Calculated properties

NiCuTe [P4/nmm], (001) surface, 11.5 Å film; r2SCAN+rVV10; density of states N(E) averaged over approximately E_F ± 0.2 eV 0.595 states/eV per atom
Zr6FeAs2 [P-62m], Pb substituting for As, 1 in 6; r²SCAN; lattice constant a 7.581 Å; c 3.577 Å; average nearest-neighbor distance at the 9-coordinate dopant site 3.000 Å; ΔV_atom/V_atom 2.216 %
ordered In0.5Ga0.5S0.75Te0.25 [P3m1], Br_S center (site 1 of 3), 1 in 12; LDA (remark: doubtful: it includes the strain energy of another functional's geometry); energy of substitution 0.5 eV
Y4Ru3Ni [I4/mmm], (100) surface, 11.9 Å film; r²SCAN; vacuum work function 3.6 eV
RuNi3Al4 [P4/mmm], Pt_Ni center (next to 8 Al and 6 Ni), 1 in 12; PET-OMat-S (machine-learned potential); energy of substitution -0.6 eV
Nb3WAl2C2 [P3m1]; PBEsol; density of states N(E) averaged over approximately E_F ± 0.4 eV 0.373 states/eV per atom
AgCu3 [P4/mmm], neutral Cu vacancy (next to 4 Ag and 8 Cu), 32-atom cell; r²SCAN; density of states N(E) averaged over approximately E_F ± 0.4 eV 0.283 states/eV per atom
V5MoFe2 [I4/mmm], Co_Fe center, 25% Co; r²SCAN (remark: doubtful: the cells may be in different spin or electronic states, so their differences needn't come from the stated change); average nearest-neighbor distance at the 8-coordinate dopant site 2.568 Å
Ti4SiBi2, (101)-oriented slab, about 9 Å thick (on the ordered crystal's own axes); GAM; density of states N(E) averaged over approximately E_F ± 0.2 eV 1.258 states/eV per atom
Sc3As2Se [Immm]; PET-OMat-S (machine-learned potential); bulk modulus K 84 GPa
Cd4SnSe5 [I4/mmm]; HISS; calculated band-gap energy 0.0 eV
BaZnOS [Pca21], (100) surface, 12.5 Å film; WC; electron affinity (EA) 1.8 eV
Hf2Se, (0001)-oriented slab, about 12 Å thick, with Sn for the outermost Hf; HSE06; vacuum work function 3.2 eV
Hf2Ti3Ge4 [P21/c], (010)-oriented surface, 6.8 Å film; PBEsol; vacuum work function 3.5 eV
AuAg [Imma], (001)-oriented surface, 14.2 Å film; PBEsol (remark: doubtful); vacuum work function 4.8 eV
Zr2Ta3Ge4 [P21/c], (010) surface, 13.9 Å film; HSEsol (remark: doubtful: it includes the strain energy of another functional's geometry); surface energy 2.5 J m⁻²